Computed values

compound, space group, system, method, remark, result
amorphous SiO2 surface with 4.1 OH nm⁻², -, "etch step (*O)2SiF2 + HF(g) + H2O(g) → (*O)SiF3 + *OH + H2O(g) (HF breaking the Si-O back bond, with H2O as the proton's relay; once the site has reacted with 1 HF), site with one Si atom initially bonded to two F (1.57, 1.57 Å) and two O (1.61, 1.61 Å), 1.45 nm² surface cell", HSE06-D3(BJ)//r2SCAN+rVV10, "r2SCAN+rVV10 missed its lab check on barriers; one patch of a glass that a learned potential made; one site of one small amorphous model; the surface is metastable, as it has a lower form", barrier height measured from the adsorbed state 0.89 eV; transition-state energy relative to the separated reactants -0.41 eV; transition-state energy relative to the adsorbed products 0.88 eV
amorphous InGaZnO4 (a-InGaZnO4), -, "In atom (with a share of the trapped electrons; neighbours O at 2.08, 2.11, 2.12 and 2.63 Å; nearest metal In at 2.68 Å; 3.21 Å from the defect) at interstitial H (charge -1; as a hydroxyl; nearest metals Ga at 2.5 Å, Zn at 2.7 Å, In at 3.0 Å, In at 3.2 Å and Zn at 3.6 Å)", HSE06 ΔSCF on r2SCAN geometries, "not checked against measurements; a learned potential made the glass; metals trap two of the electrons, and in HSE06 such forms are almost never as stable as charge +1; includes a lasting rearrangement of the glass; without the cell's charged background, about 0.2 eV higher per unit of positive charge", ΔE_B(In 3d) with respect to the pristine-film In average -0.44 eV
the gas-phase dissociation SiF3(NHtBu) → SiF2(NHtBu) + F, -, -, B2GP-PLYP-D3(BJ)//ωB97X-D3(BJ), not checked against measurements, bond dissociation energy at 0 K 6.97 eV
"freestanding HfO2 membrane with (101) faces and 5 cation layers, derived from the tetragonal P42/nmc polymorph", -, "Miller indices referred to a 3.6 × 3.6 × 5.2 Å cell, 2 H2O adsorbed per 45 Å² surface cell on each side", r2SCAN on r2SCAN+rVV10 geometries, not checked against measurements, parent bulk phase energy with the monoclinic (P21/c) bulk set to zero 147.5 meV per cation
Cl/Cu(110) at a coverage of 8.4 atoms/nm², -, "recoil ejection of Cl from the surface, T = 0 K, cell area A = 0.72 nm², E_recoil = 4.011 eV, outward and ⊥ surface, outermost Cl bound to 2 substrate Cu atoms, single trajectory", r2SCAN molecular dynamics, -, ΔPE at 13.13 fs 0.90 eV; ΔPE at 24.88 fs 1.76 eV; ΔPE at 42.28 fs 2.51 eV; ΔPE at 64.49 fs 3.01 eV
CH3CHCH2 adsorbed on Co/Si-terminated CoSi(100), -, -, optB88-vdW//rev-vdW-DF2, the same calculation in rev-vdW-DF2 missed its lab check, "adsorption energy E_ads (negative = bound) -1.29 eV; E_f (vs. CH4(g), H2(g)) 1.51 eV"
BH3 adsorbed on Rh(111) precovered with 23.8 B per nm², -, 1.01 nm² cell, RPBE//rev-vdW-DF2, the same calculation in rev-vdW-DF2 missed its lab check on clean surfaces; the surface itself rearranges; the layer rearranges into a lower form than its reference; an adsorbed state may be short-lived; the layer has a lower arrangement that the search missed, adsorption energy E_ads (negative = bound) -1.74 eV; ΔE_ads relative to the clean surface (positive = weaker adsorption) 0.30 eV
AlF(ads) on Mo(111), -, -, detailed balance with unit sticking on optB88-vdW//rev-vdW-DF2, the same calculation in rev-vdW-DF2 missed its lab check on binding energies, log₁₀ of the desorption rate coefficient in s⁻¹ at 200 °C -14.8; log₁₀ of the desorption rate coefficient in s⁻¹ at 300 °C -9.4; log₁₀ of the desorption rate coefficient in s⁻¹ at 400 °C -5.7
reaction 1/2 [Cu(iPr-amd)]2(g) + 2 Al(C2H5)3(g) → CuAl(s) + Al(iPr-amd)(C2H5)2(g) + 4 C2H4(g) + 2 H2(g), -, "iPr-amd: N,N'-diisopropylacetamidinate", rev-vdW-DF2, "this method missed its lab check, putting depositions too far uphill", ZPE-uncorrected reaction energy (electronic energies only) 0.99 eV; reaction free energy at 200 °C with each gas at 1 bar -2.28 eV; reaction free energy at 300 °C with each gas at 1 bar -2.85 eV; reaction free energy at 400 °C with each gas at 1 bar -3.41 eV
4H-silicon carbide, -, "N_i–O_i pair, polytype 4H, defect charge +2, total spin 1/2, point group close to Cs", DD-PBE0 on HSE06 geometries, -, total spin-up minus spin-down population of the C atoms 0.45 electrons; total spin-up minus spin-down population of the N atoms 0.32 electrons; total spin-up minus spin-down population of the O atoms 0.01 electrons; total spin-up minus spin-down population of the Si atoms 0.21 electrons
amorphous WO3 with 4.1 OH per nm² (a model of tungsten's native oxide), -, "HfCl4 adsorbed on a full inhibitor layer of acetic acid (bound by AcOH + OH* → C2H3O2* + H2O; 3.4 per nm²), less one molecule per cell,, 1.46 nm² cell", rev-vdW-DF2//r2SCAN+rVV10, not checked against measurements; a structure isn't fully relaxed; one patch of a glass that a learned potential made, molecular ΔE_ads (negative for binding) -1.19 eV
"bare (010) surface of NiSi (space group Pnma, b < a and b < c)", -, "C atom (in CH3Ga; bonded to 3 H and Ga) of reacted GaMe3 (split into CH3Ga (on Ni and Si) and 2 × CH3 (on Si)), adsorbate coverage of 0.89 per nm²", r2SCAN on r2SCAN+rVV10 geometries, "the thin slab distorts; the surface is metastable, as it has a lower form; other products may be lower", "ground-state QTAIM charge of C -0.45 e; Bader charge of C with the core hole (hole charge included) -1.21 e; ΔN_Bader of the adsorbate (core-hole state minus ground state, overestimates charge transfer) 0.73"
zinc-blende gallium arsenide, -, "point defect F_As, charge-neutral defect, F relaxed from the lattice site to an interstitial-like position next to a vacancy", DFT-PBEsol, -, F self-force constant along the softest principal axis 1.2 eV/Å²; intermediate principal on-site spring constant k_mid of fluorine 2.3 eV/Å²; on-site IFC of F (stiffest axis) 6.3 eV/Å²
β-Si3N4, P63/m, "Cr on Si's site, net spin 1 μB at charge +1 and 2 μB at charge 0", DFT-r2SCAN, such energies were too low in their lab check, "vertical optical emission energy, conduction band to defect, charge +1 before capture 4.02 eV; vertical photoionization energy for hole emission from charge state +1 0.97 eV"
O_N substitutional defect in the TiN(001)/m-ZrO2(010)/TiN(001) heterostructure, -, "depth in electrode 4.2 Å (from interface 1), coordination 6 Ti, sheet density 9.2×10¹³ cm⁻²", DFT-r2SCAN, one site in one model, "distance from the O atom to its nearest bonded neighbour, Ti 2.16 angstrom; QTAIM atomic charge of O -1.46 e"
clean Ru(0001) surface, -, "C atom (in C12H13Ru; bonded to H and 2 C, and to 2 Ru of the surface; one of 2 alike) of reacted (benzene)(1,3-cyclohexadiene)ruthenium (split into C12H13Ru (on Ru) and H (on Ru)), adsorbate coverage of 0.99 per nm²", PBEsol ΔSCF on r2SCAN+rVV10 geometries, not checked against measurements; other products may be lower, "core-level C 1s binding-energy shift (relative to C bonded to H, 2 C and Ru in gaseous Ru(C6H6)(chd), 1.41, 1.42 and 2.24 Å from its heavy neighbours, after adding the adsorbate-free surface's work function) -0.37 eV"
nickel monoaluminide, Pm-3m, "B trapped at a vacancy of Al, 8 Ni and 6 Al around the boron atom", DFT-r2SCAN, "rough, from a coarse k-mesh", Ω_rel -6.9 Å^3
organosilicate glass (SiCOH) with one methyl group to each Si (modelled as Si22C22O33H66), -, "one H2 molecule, at one cell's bottleneck, centred 2.02 Å from the nearest atom of the undisturbed glass, closest contact H to H 2.34 Å", r2SCAN+rVV10, not checked against measurements; the glass is a bond-switching model, "energy barrier for permeation from the gas phase to the highest saddle point on the most favourable path through the glass 0.06 eV; overall diffusion barrier along the optimal minimum-energy path (MEP) through the glass, referenced to the lowest-energy site 0.18 eV; zero-point energy correction to the permeation barrier 0.08 eV"
Ba2BiSb2, Immm, "structure optimized with r2SCAN, axes chosen so that c > b > a", r2SCAN + Boltzmann transport with a constant mean free path, "not checked against measurements; without dispersion, so weakly bound layers or chains may lie too far apart", "three-axis average of the transverse orbital MR at a field-mean free path product of 100 T nm 2.2 %; three-axis average of the transverse orbital MR at a field-mean free path product of 1000 T nm 49 %; relative resistivity change from orbital motion in a longitudinal magnetic field, averaged over three axes at Bℓ = 100 T nm 1.2 %; relative resistivity change from orbital motion in a longitudinal magnetic field, averaged over three axes at Bℓ = 1000 T nm 28 %"
post-reaction complex of the abstraction NbCl5 + SiH3 → NbCl4 + SiH3Cl in the gas phase, -, total electron spin 1/2, ωB97X-D3(BJ), -, d(Nb–Cl) for the bond broken by the reaction 2.78 angstrom; niobium-chlorine bond order from Mayer analysis for the bond that the reaction breaks 0.31; d(Si–Cl) for the bond formed by the reaction 2.10 angstrom; MBO of the Si–Cl bond that forms in the reaction 0.95
amorphous Al2O3 surface at a coverage of 7.2 OH per nm², -, "N atom (in NH2; bonded to 2 H, and to O of the surface; accepting an H bond from O) of reacted NH (turned into NH2 (with H from the slab, on O)), adsorbate coverage of 0.90 per nm²", HSE06 ΔSCF on r2SCAN+rVV10 geometries, "one small patch, and a learned potential made the glass; the surface is metastable, as it has a lower form; other products may be lower", N 1s XPS binding energy referred to the vacuum level of the surface before adsorption and calibrated to a single measured peak 406.01 eV
bare (101) surface of anatase TiO2, -, "C atom (in C2H6N; bonded to 3 H and N; one of 2 alike) of the adsorbed product of the step SiMe3(NMe2) → SiMe3* + NMe2*, adsorbate coverage of 0.86 per nm²", HSE06 ΔSCF on r2SCAN+rVV10 geometries, "its lab check passed, but had no case like this; the product may have lower forms", C 1s XPS binding energy referred to the vacuum level of the surface before adsorption and calibrated to a single measured peak 290.57 eV
bare Co(0001), -, "surface Co atom (bonded to 9 Co, and to O of the adsorbate; 0.1 Å above the adsorbate-free surface's top heavy atom; one of 2 alike) beside intact adsorbed acetylacetone (enol), coverage 1.19 per nm²", PBEsol ΔSCF on r2SCAN+rVV10 geometries, "its lab check passed, but had no case like this; about the mean of a spin-split line", Co 2p3/2 core-level shift with respect to the substrate line -0.21 eV
SiO2 on polar GaN surfaces, -, "interstitial H (charge -1; 4.0 Å into the amorphous SiO2 from the interface at the N face (000-1) of GaN; nearest its centre are H at 0.0 Å, Ga at 1.5 Å and O at 2.6 Å) in a stack", PBEsol on HSE06 geometries, atoms' shifts narrowly missed their lab check; one small model of the interface; atoms move off their sites, initial-state Ga 2p XPS shift produced by the defect at a single atomic site 1.5 Å from its center -1.09 eV; initial-state O 1s XPS shift produced by the defect at a single atomic site 2.6 Å from its center -0.14 eV; initial-state O 1s XPS shift produced by the defect at a single atomic site 2.7 Å from its center -0.71 eV; initial-state O 1s BE shift due to the defect for the atom with the lower of 2 distinct values 2.9 Å from its center -0.69 eV; defect-induced initial-state O 1s binding-energy shift for one atom 2.9 Å from the defect center (higher-valued of 2 site types at that distance) -0.11 eV; initial-state O 1s BE shift due to the defect for the atom with the lower of 2 distinct values 3.0 Å from its center -0.85 eV